Q: What does derived from G0W0 with the Bethe-Salpeter equation (from r²SCAN) give for MgAl2ZrN4 in I-4?
A: The calculated distance of the optical gap E$_{opt}$ from 3.9 eV is 0.48 eV.

Task: estimate the derived from G0W0 with the Bethe-Salpeter equation (from r²SCAN) result for RbKO in Pnma.
Answer: calculated distance of the optical gap E$_{opt}$ from 3.9 eV 0.04 eV